Simulation summary

Formula, Space group, Case, Method, Remark, Transition level above valence band (+1/0) [eV], Transition level below conduction band (+1/0) [eV], Transition level above valence band (0/-1) [eV], Transition level below conduction band (0/-1) [eV]
NdBi2O4Br, P4/mmm, Pb_Bi, DD-RSH-CAM, 4f levels left out, 0.61, 2.07, 0.79, 1.89